OH⁺ + Sb(OH)₂ + 2e⁻ fragmentation channel of gas-phase Sb(OH)₃ under electron impact; r2SCAN-D4//ωB97X-D3(BJ) (remark: not checked against measurements); thermodynamic threshold (T = 0 K): 16.74 eV
the gas-phase dissociative ionization e⁻ + CuCp(PMe3) → Cu(PMe3) + Cp⁺ + 2 e⁻; PBE0-D3(BJ)//ωB97X-D3(BJ) (remark: not checked against measurements); thermodynamic threshold (T = 0 K): 11.82 eV
process NbO(NH₂)(g) + e⁻ → Nb(NH₂)(g) + O⁺(g) + 2e⁻; PBE0-D3(BJ)//ωB97X-D3(BJ) (remark: not checked against measurements); thermodynamic threshold (T = 0 K): 20.87 eV
the gas-phase dissociative ionization e⁻ + GaOF → GaO⁺ + F + 2 e⁻; PBE0-D3(BJ)//ωB97X-D3(BJ) (remark: not checked against measurements); thermodynamic threshold (T = 0 K): 14.27 eV
gas-phase dissociative electron attachment e⁻ + SiMe2(NMe2)2 → SiMe2(NMe2) + NMe2⁻; ωB97M-V//ωB97X-D3(BJ) (remark: not checked against measurements); thermodynamic threshold (T = 0 K): 3.70 eV
formation of the ReOCl⁺/O⁻ ion pair in electron collisions with free ReO₂Cl molecules; r2SCAN-D4//ωB97X-D3(BJ) (remark: not checked against measurements); thermodynamic threshold (T = 0 K): 14.36 eV
gas-phase ion-pair formation e⁻ + In(NHMe)3 → In(NHMe)2⁻ + NHMe⁺ (rearranged) + e⁻; B2GP-PLYP-D3(BJ)//ωB97X-D3(BJ) (remark: not checked against measurements); thermodynamic threshold (T = 0 K): 6.73 eV
gas-phase dissociative ionization e⁻ + AlH2(OtBu) → AlH(OtBu)⁺ (rearranged) + H + 2 e⁻; PBE0-D3(BJ)//ωB97X-D3(BJ) (remark: not checked against measurements); thermodynamic threshold (T = 0 K): 9.99 eV